Q: What does HISS give for interstitial oxygen near the interface between amorphous HfO2 and the underlying amorphous In2O3 (interface 2, depth 5.0 Å into a-In2O3, CN(In) = 2 and CN(O) = 1 for charge +2, CN(In) = 3 for charge -2) (remark: one site in one model; a metastable level in HSE06; includes a wider rearrangement of the stack; not converged with the cell's size; the same calculation in HSE06 missed its lab check)?
A: The (-1/-2) charge transition level above the VBM of amorphous In2O3 is 1.92 eV.